| crystal | method | remark | thermochemical threshold energy at 0 K [eV] |
|---|---|---|---|
| TeO(OH)⁻ formation through loss of neutral OH in DEA to gaseous TeO(OH)2 | B2GP-PLYP-D3(BJ)//ωB97X-D3(BJ) | not checked against measurements | 1.50 |
| gas-phase ion-pair formation e⁻ + Sn(SiMe3)Cl3 → Sn(SiMe3)Cl2⁺ + Cl⁻ + e⁻ | PBE0-D3(BJ)//ωB97X-D3(BJ) | not checked against measurements | 7.12 |
| the gas-phase dissociative electron attachment e⁻ + MoCl2(OH) → MoCl(OH) + Cl⁻ | B2GP-PLYP-D3(BJ)//ωB97X-D3(BJ) | not checked against measurements | 0.68 |
| gas-phase dissociative electron attachment e⁻ + TaMeCl2 → TaMeCl⁻ + Cl | r2SCAN-D4//ωB97X-D3(BJ) | not checked against measurements; a ground state's spin is unsure | 4.29 |
| the gas-phase dissociative ionization e⁻ + TaHCl → TaH⁺ + Cl + 2 e⁻ | B2GP-PLYP-D3(BJ)//ωB97X-D3(BJ) | not checked against measurements; a ground state's spin is unsure | 12.04 |
| the gas-phase dissociative ionization e⁻ + GeH(NH2)3 → Ge(NH2)3⁺ + H + 2 e⁻ | PBE0-D3(BJ)//ωB97X-D3(BJ) | not checked against measurements | 9.35 |
| process InFI(g) + e⁻ → InF(g) + I⁺(g) + 2e⁻ | ωB97M-V//ωB97X-D3(BJ) | not checked against measurements | 10.98 |
| the gas-phase dissociative ionization e⁻ + TaCl(OH) → Ta(OH)⁺ + Cl + 2 e⁻ | ωB97M-V//ωB97X-D3(BJ) | not checked against measurements; a ground state's spin is unsure | 11.97 |